## ZnMoO4 [C2/m, no. 12]
r2SCAN+U results
density: 4.65 g/cm^3
ΔE vs. competing phases: 19 meV per atom
measured: ZnMoO4 (P-1): density 4.34 g/cm³

## Mg2CdTe3 [Cmc2_1, no. 36], (100) surface
DFT (r2SCAN) results
surface energy: 0.30 J m-2

## Fe5Co [Cmmm, no. 65], point defect F_i
DFT (r2SCAN) results
change in cell volume induced by one extra fluorine atom: 14.9 Å³
change in total magnetic moment of the cell on adding one F atom: 1.66 Bohr magnetons

## Ni4B3 [Pnma, no. 62]
DFT (PBEsol) results
bulk modulus B: 283 GPa

## ZnAlSbTe [R3m], (10-11) surface
DFT (r2SCAN) results
remark: may be polar
surface energy: 0.68 J m-2

## Hg4SeS3 [P3121]
DD-r2SCANH with spin-orbit coupling results
energy by which the lowest direct gap exceeds the band gap with the DD-r2SCANH functional: 0.04 eV

## pyrochlore Y2Ti2O7
DD-RSH-CAM with spin-orbit coupling results
calculated electronic band gap: 5.66 eV

## Nd3FeO6 [Cmc2_1, no. 36]
DFT (r2SCAN) results
formation energy from the elements: -3.20 eV per atom